Simulation summary

r2SCAN+rVV10 gives an unsupported 8-cation-layer (101) slab cleaved from ferroelectric o-ZrO<sub>2</sub> (Pca21) (bulk P along [001], 2 surface oxygen per face per 37 Å² cell replaced, each by 2 fluorine atoms) (remark: not checked against measurements; includes the effect of the field from its faces' net charge; it may have no barrier to the lower form; only metastable) a surface excess energy per unit area, averaged over the top and bottom surfaces and referenced to the crystal and free HF and H<sub>2</sub>O at 0 K of -0.118 J m⁻², a formation energy relative to bulk monoclinic P21/c and gas-phase HF and H<sub>2</sub>O at 0 K of 0.5 meV per cation, a reaction energy ΔE<sub>r</sub> of the pristine film with HF, releasing H<sub>2</sub>O, per O replaced by 2 F (negative if favourable) of -2.617 eV and an energy relative to the most stable structure found for this film of 69 meV per cation. one-shot HSE06 on r2SCAN+rVV10 orbitals and geometries predicts that a free-standing (011) film of 8 cation layers cut from polar orthorhombic (Pca21) Hf0.5Zr0.5O2 (polar axis c, Hf and Zr in alternate planes, with 2 H2O taken up on each face per 37 Å² cell) (remark: not checked against measurements; includes the effect of the field from its faces' net charge; it may have no barrier to the lower form; only metastable) has a surface excess energy per unit area relative to the parent crystal and gaseous H<sub>2</sub>O at 0 K, averaged over both sides of 0.351 J m⁻² and an energy measured from the monoclinic (P21/c) bulk and a reservoir of free H<sub>2</sub>O at 0 K of 168.9 meV per cation. LDA on r2SCAN+rVV10 geometries gives an unsupported 8-cation-layer (011) slab cleaved from ferroelectric o-HfO<sub>2</sub> (Pca21) (bulk P along [001], HCl surface density of 3 per 37 Å² on each of the two faces) (remark: not checked against measurements; includes the effect of the field from its faces' net charge; it may have no barrier to the lower form; only metastable) a surface excess energy per unit area relative to the parent crystal and gaseous HCl at 0 K, averaged over both sides of -0.273 J m⁻² and an energy measured from the monoclinic (P21/c) bulk and a reservoir of free HCl at 0 K of -30.5 meV per cation.